First-principles data

[harmonic transition-state theory on rev-vdW-DF2] reaction AlH(CH3)2* → Al(CH3)2* + H* on Al-terminated θ-CuAl2(001) precovered with 2.2 dmap per nm², 1.83 nm² cell, dmap: 1-dimethylamino-2-propoxide (remark: this method missed its lab check on clean surfaces' barriers; the layer rearranges into a higher form than its reference, and a lower one may exist; the surface itself rearranges): log10 of the forward rate constant in s⁻¹ (200 °C) = 8.2, log10 of the forward rate constant in s⁻¹ (300 °C) = 9.1, log10 of the forward rate constant in s⁻¹ (400 °C) = 9.7
[LC-ωPBE-D3(BJ)/SMD//B3LYP-D4] water-only wet etch step on an oxidized Zr nitride surface (cluster ZrF3-NH2, Zr-N bond hydrolyzed), hydrolysis in pure water, 3 additional explicit water molecules (remark: this method missed its lab check; the metal has fewer neighbors than in many solids, so may react far more easily than its film; the metal may hold too few waters; ωB97M-V's barriers on metals are below measured ones): Gibbs energy barrier at 25 °C (largest rise from the reactants or any minimum reached first) = 52.9 kJ/mol, log10 of the Eyring rate per bond in s⁻¹ (25 °C, in pure water) = 3.5
[DFT-r2SCAN] amorphous phase of In-Ga-Zn-O with 2:3:1 cation stoichiometry, Zn atom (bonded to 4 O; 3.20 Å from the defect) at an O vacancy with one H 2.5 Å away (charge -1; as H on metal; the missing O was bonded to 2 Ga and 1 Zn; the metals nearest to the vacant site are Ga at 1.4 Å, Zn at 1.6 Å, Ga at 2.9 Å, Ga at 3.4 Å and Zn at 3.4 Å) (remark: such values missed their lab check; a learned potential made the glass; metals trap two of the electrons, and in HSE06 such forms are almost never as stable as charge +1): quadrupole coupling C_Q of ⁶⁷Zn = -35.1 MHz, field-gradient asymmetry η = 0.69
[rev-vdW-DF2] reaction H2* → 2 H* on Si-terminated TaSi2(10-12) precovered with 11.8 Si per nm², slab area 1.53 × 10⁻¹⁴ cm² per cell (remark: this method missed its lab check on clean surfaces' barriers; the clean surface's value is doubtful; it binds differently on the clean surface): energy of the transition state less that on the clean surface, both relative to the gas = 0.03 eV
[DFT-r2SCAN] N_O defect in a-In-Ga-O (In/Ga = 1/5), O site, d(Ga–O) = 1.86, 1.89 Å and d(In–O) = 2.08 Å in the defect-free cell (remark: a learned potential made the glass; not checked against measurements, and a related check on crystals missed; the RPA puts such levels lower in energy; one site in one model; includes a lasting rearrangement of the glass): transition level below conduction band (+1/-1) = 1.27 eV
[DFT-HSE06] interstitial O near the interface of ZrO2/SiO2 on Si(001), 2.4 Å into the amorphous SiO2 from interface 3, the second interface of SiO2 with ZrO2, bonded to 2 Si at charge 0, bonded to 2 Si at charge -2, Fermi level at the VBM of Si, against O2 molecules (remark: one site in one model; the defect moves or rebonds away from this site; not converged with the cell's size; not checked against measurements): formation energy (charge -1) = 0.70 eV
[RPBE] F diffusion along the Σ7 (21-30)[0001] symmetric tilt grain boundary in hcp Ru (remark: the same calculation in r2SCAN missed its lab check): energy of the substitutional F above the most stable state of F there = 0.00 eV, energy of the pair of substitutional F and a vacancy on Ru sites above the most stable state of F there = 0.52 eV, energy of the interstitial F above the most stable state of F there = 0.13 eV
[HSE06 on r2SCAN geometries] Ge in Fd-3m, ordered Be-for-Ge substitution (1 per 16 Ge sites), charge-neutral Ge15Be cell with F-43m symmetry, sheared on the (111) plane in the [11-2] direction, remaining stresses relaxed to zero (remark: not checked against measurements; a rough estimate, from a coarse k-mesh; earlier instabilities weren't tested): ideal shear strength (estimated at r2SCAN's peak strain) = 6.17 GPa
[ωB97X-D3(BJ)] gaseous HfH3(CH3O): dipole moment = 2.43 D
[LAK with a full core hole on r2SCAN geometries] amorphous ternary oxide containing gallium and zinc in a mole ratio of 1 to 2, O atom (neighbours Ga at 1.83 Å (which has 4 O), Zn at 2.03 Å (4 O), Zn at 2.03 Å (4 O), Zn at 2.11 Å (5 O)), quenched structure 3, no defects, broadening of 1 eV, energy axis shifted so the ZnO peak matches experiment (remark: not checked against measurements; a learned potential made the glass): peak cross-section of the O K-edge absorption (1st of 2 peaks) = 1.16 Mb, peak cross-section of the O K-edge absorption (2nd of 2 peaks) = 0.46 Mb
[DFT-r2SCAN] amorphous phase of In-Ga-Zn-O with 1:4:1 cation stoichiometry, Ga atom (with a share of the trapped electrons; neighbours O at 1.87, 1.94 and 1.95 Å; nearest metal Ga at 2.46 Å; 1.35 Å from the defect) at an O vacancy (charge 0; the missing O was bonded to 3 Ga; nearest metals Ga at 1.4 Å, Ga at 1.7 Å, Ga at 2.0 Å, Ga at 3.3 Å and Ga at 3.7 Å) (remark: such values missed their lab check; a learned potential made the glass; includes a lasting rearrangement of the glass): quadrupole coupling C_Q of ⁷¹Ga = -26.9 MHz, field-gradient asymmetry η = 0.30
[r2SCAN on HSE06 geometries] hexagonal La2O3 in P-3m1, F on O's site next to Hf on La's site, charge -1, spin 1/2, on the O site with 6 La at a mean 2.73 Å, about C1 symmetry, nucleus: O with 4 La at 2.32 to 2.39 Å, 2.37 Å from the atom with the most spin (remark: the cell is far too small for this state): quadrupole coupling eQVzz/h of ¹⁷O = 0.87 MHz, net spin on the atom (in its Voronoi cell) = 0.069 electrons
[DFT-r2SCAN] amorphous ternary oxide containing indium and zinc in a mole ratio of 1 to 1, O atom (bonded to 2 In and 2 Zn; 3.61 Å from the defect) at an O vacancy with one H 2.0 Å away (charge -1; as H on metal; the missing O was bonded to 1 In and 3 Zn; the metals nearest to the vacant site are In at 1.6 Å, Zn at 1.9 Å, Zn at 2.1 Å, Zn at 2.6 Å and Zn at 3.3 Å) (remark: such values missed their lab check; a learned potential made the glass; it may ionize in a larger cell; metals trap two of the electrons, and in HSE06 such forms are almost never as stable as charge +1): quadrupole coupling C_Q of ¹⁷O = 3.65 MHz, field-gradient asymmetry η = 0.49
[DFT-HSE06] β-Ga2O3 in C2/m, Ca on Ga's site next to Ti on Ga's site, charge +1, spin 1/2, on the Ga site with 6 O at a mean 2.00 Å and the Ga site with 6 O at a mean 2.00 Å, about C1 symmetry, nucleus: Ga with 4 O at 1.80 to 1.91 Å, 1.91 Å from the atom with the most spin (remark: the isotropic part lacks core polarization): isotropic ⁶⁹Ga hyperfine coupling a = -73.3 MHz, axial ⁶⁹Ga hyperfine coupling b (A∥ = a + 2b) = 1.93 MHz
[rev-vdW-DF2//r2SCAN+rVV10] bare (111) surface of cubic bixbyite In2O3, etch step *OH + *OH → *O + H2O(g) (H2O forming from OH and a neighbouring OH; once the site has reacted with 2 HF), simulation box with 1.78 nm² in-plane area (remark: not checked against measurements; the initial surface may have a lower form): activation barrier = 1.37 eV
[HSE06 on r2SCAN geometries] amorphous phase of In-Ga-Zn-O with 1:1:2 cation stoichiometry, O atom (bonded to 2 In and 2 Zn at 1.90 to 2.39 Å), sample 8, generated by quenching, no defect introduced (remark: such values missed their lab check; a learned potential made the glass): quadrupole coupling C_Q of ¹⁷O = 2.27 MHz